First-principles data

r²SCAN gives tetragonal Mn2Rh4PtAlB2 (P4/mbm) (substrate: TiN(001)) a misfit strain for the best simple lattice match to TiN(001) of 3.5 % and a minimum matching area on TiN(001) within 2% lattice mismatch of 90 Å².